{"formula": "strontium pyroniobate (Sr2Nb2O7)", "sg": "#12", "xc": "DFT (LDA)", "electron band mass [m_0]": 1.96}
{"formula": "YTeH", "sg": "#194", "xc": "DFT (LDA)", "electron band mass [m_0]": 0.29}
{"formula": "BiSbTe2S", "sg": "#10", "xc": "HSE06+D3(BJ)", "remark": "doubtful: the gap is so narrow that the bands may be inverted", "electron band mass [m_0]": 0.07}
{"formula": "ordered AuAl0.5Ga0.5S2", "sg": "#82", "xc": "r2SCAN+rVV10", "electron band mass [m_0]": 0.14}
{"formula": "RhBaO6I", "sg": "#149", "xc": "SCAN+rVV10", "electron band mass [m_0]": 1.01}
{"formula": "ZrSi3C4", "sg": "P-4m2", "xc": "DFT (r2SCAN)", "remark": "doubtful", "electron band mass [m_0]": 0.50}
{"formula": "Ca4CsP2As", "sg": "#123", "xc": "mTASK", "electron band mass [m_0]": 1.07}
{"formula": "Sr2Ba2AsSe2I", "sg": "#10", "xc": "rev-vdW-DF2", "electron band mass [m_0]": 0.39}
{"formula": "MgCa2O3", "sg": "#164", "xc": "N12", "electron band mass [m_0]": 0.70}
{"formula": "calcium trisulfide (CaS3)", "sg": "#41", "xc": "PBEsol+D3(BJ)", "electron band mass [m_0]": 0.61}
{"formula": "Ti2MgSrN4", "sg": "#99", "xc": "DFT (r2SCAN)", "remark": "doubtful", "electron band mass [m_0]": 0.32}
{"formula": "ZnCd4MgSe6", "sg": "#156", "xc": "DFT (r2SCAN)", "electron band mass [m_0]": 0.12}
{"formula": "CaSrNI", "sg": "#186", "xc": "DFT (r2SCAN)", "electron band mass [m_0]": 0.68}
{"formula": "Ag2MgSiTe4", "sg": "#82", "xc": "r2SCAN+rVV10", "remark": "doubtful", "electron band mass [m_0]": 0.15}
{"formula": "Tl2MgSiSe4", "sg": "#121", "xc": "DFT (r2SCAN)", "electron band mass [m_0]": 0.31}
{"formula": "K2SrSiS3Se", "sg": "#1", "xc": "DFT (LDA)", "electron band mass [m_0]": 0.31}
{"formula": "Ba4H4At3I", "sg": "#107", "xc": "DFT (r2SCAN)", "electron band mass [m_0]": 0.50}
{"formula": "Zn2MgS2Te", "sg": "#156", "xc": "DFT (r2SCAN)", "electron band mass [m_0]": 0.20}
{"formula": "Pt2CsFr3H4", "sg": "#38", "xc": "DFT (r2SCAN)", "electron band mass [m_0]": 0.41}
{"formula": "ordered Ta0.5Nb0.5F4", "sg": "#65", "xc": "MS0", "remark": "doubtful: the gap is so narrow that the bands may be inverted", "electron band mass [m_0]": 0.44}
{"formula": "CdBe3Se2Te2", "sg": "#42", "xc": "DFT (r2SCAN)", "electron band mass [m_0]": 0.34}
{"formula": "AlTlHgSeTe3", "sg": "#1", "xc": "AM05", "remark": "doubtful", "electron band mass [m_0]": 0.20}
{"formula": "BaZrAs2O8", "sg": "P-3", "xc": "MS0", "remark": "doubtful", "electron band mass [m_0]": 0.60}
{"formula": "ordered Cd0.2Hg0.8Se0.8Te0.2", "sg": "#119", "xc": "HISS", "electron band mass [m_0]": 0.03}
{"formula": "Cs3PS3", "sg": "#160", "xc": "hybrid DFT (HSE06)", "electron band mass [m_0]": 0.71}
{"formula": "LiAuCs4As2", "sg": "#12", "xc": "DFT (r2SCAN)", "remark": "doubtful", "electron band mass [m_0]": 0.44}
{"formula": "calcium metatantalate (CaTa2O6)", "sg": "#123", "xc": "GAM", "remark": "doubtful", "electron band mass [m_0]": 0.45}
{"formula": "HgK4Sb2", "sg": "#166", "xc": "DFT (r2SCAN)", "electron band mass [m_0]": 0.26}
{"formula": "Au3Rb2KCs3Br3", "sg": "#8", "xc": "MS-B86bl", "remark": "doubtful", "electron band mass [m_0]": 0.47}
{"formula": "Cu2BeGeSeS3", "sg": "#8", "xc": "r2SCAN+rVV10", "electron band mass [m_0]": 0.35}
{"formula": "ordered In0.6Ga0.4P0.4As0.6", "sg": "#5", "xc": "DFT-PBEsol", "remark": "doubtful: the gap is so narrow that the bands may be inverted", "electron band mass [m_0]": 0.02}
{"formula": "SnPtO4", "sg": "I41md", "xc": "DFT-PBEsol", "electron band mass [m_0]": 0.44}